compound; symmetry; case; functional; remark; highest-frequency Γ mode without LO–TO splitting [cm⁻¹]
scandium hafnium nitride (Sc2HfN); Immm; biaxially strained by -2.4% in the (001) plane; GGA-PBEsol; without LO-TO splitting; 576
ordered RbSe0.75S0.25; P3m1; -; HSE; without LO-TO splitting; 374